DFT results

1. HMnSe2 in No. 63: PBEsol net spin moment 0.79 μB/atom
2. Ni6InAs in No. 123, ε_biax = -1.2% in the (100) plane: MACE-MPA-0 (machine-learned potential) energy relative to the unstrained structure 2.516 meV/atom, average in-plane normal stress (+ tensile, − compressive) -2.803 GPa
3. ordered AlP0.5Sb0.5 in No. 156: HSE06 theoretical lowest direct bandgap 0.864 eV
4. PbAl2HfO6 in No. 155: r2SCAN+rVV10 E_form -2.85 eV/atom